ceria (CeO₂), Ni(Ce); r2SCAN (remark: this charge state isn't settled); distance from the Ni atom to its nearest neighbour, O (charge +6) 1.83 Å; displacement of the Ni atom from the lattice site (charge +6) 0.99 Å; distance from the Ni atom to its nearest neighbour, O (charge +5) 1.87 Å; displacement of the Ni atom from the lattice site (charge +5) 0.91 Å; distance from the Ni atom to its nearest neighbour, O (charge +3) 1.84 Å; displacement of the Ni atom from the lattice site (charge +3) 1.09 Å